DFT results

compound & symmetry & system & theory & modulus of rigidity [GPa] & modulus of elasticity [GPa] & experiment \\
\hline
Pb2Sc5Zr2N6 & P63/mmc & - & r2SCAN+rVV10 & 99 & 239 & - \\
MoNi$_{6}$Si & Fm$\bar{3}$m, #225 & - & r2SCAN meta-GGA & 99 & 261 & - \\
BaSc$_{2}$Te$_{4}$ & Cmcm, #63 & - & r2SCAN meta-GGA & 23 & 59 & - \\
S$_{4}$SnTa & P3m1, #156 & - & r2SCAN meta-GGA & 21 & 51 & - \\
B$_{8}$La$_{7}$Pt$_{20}$ & I4/mmm, #139 & - & r2SCAN meta-GGA & 55 & 148 & - \\
LiV4Zn3 & C2/m & - & r2SCAN meta-GGA & 52 & 136 & - \\
rock-salt MnO & Fm$\bar{3}$m, #225 & - & r2SCAN meta-GGA & 62 & 165 & shear modulus 68.49 GPa (rock salt, 296 K, Hill average of single-crystal constants, pulse ultrasonics), Young's modulus 173 GPa (cubic, polycrystal, 293 K, isotropic average from single-crystal data) \\
In$_{2}$S$_{2}$Se & Cc, #9 & - & r2SCAN+rVV10 & 15 & 38 & - \\
As$_{2}$CoFeTaTi & Pmn2$_{1}$, #31 & - & r2SCAN meta-GGA & 104 & 265 & - \\
Pb2RuIrO7 & Imma & - & r2SCAN meta-GGA & 94 & 236 & - \\
B$_{3}$CsMg$_{4}$N$_{6}$ & P2$_{1}$/c, #14 & - & r2SCAN meta-GGA & 19 & 51 & - \\
BaSr3Ge2 & P21/m & - & r2SCAN meta-GGA & 17 & 44 & - \\
Ge$_{2}$MnO$_{6}$ & P4$_{2}$/mnm, #136 & - & r2SCAN+U & 144 & 363 & - \\
CaBi4Si3O13 & P63 & - & r2SCAN meta-GGA & 46 & 117 & - \\
Al$_{2}$AuZr$_{6}$ & P$\bar{6}$2m, #189 & - & r2SCAN+rVV10 & 54 & 141 & - \\
MgN$_{4}$Zr$_{3}$ & I4/mmm, #139 & - & r2SCAN meta-GGA & 173 & 419 & - \\
Ba$_{2}$F$_{7}$HMo$_{2}$O$_{5}$ & P1, #1 & - & r2SCAN meta-GGA & 14 & 37 & - \\
Hf$_{3}$O$_{8}$Te & P2$_{1}$/c, #14 & - & r2SCAN meta-GGA & 32 & 86 & - \\
As$_{2}$InY & P3m1, #156 & - & r2SCAN meta-GGA & 26 & 68 & - \\
Ba$_{2}$FeS$_{4}$ & P2$_{1}$/m, #11 & - & r2SCAN+rVV10 & 19 & 48 & - \\
CuGeLiS$_{4}$Zn & I$\bar{4}$, #82 & - & r2SCAN meta-GGA & 29 & 76 & - \\
NScTa & P4/nmm, #129 & - & r2SCAN meta-GGA & 105 & 269 & - \\
Mg4FeRh6P6 & Im-3m & - & r2SCAN meta-GGA & 88 & 222 & - \\
CoGaTi$_{4}$ & P4/mcc, #124 & no spin & r2SCAN meta-GGA & 25.1 & 70.8 & - \\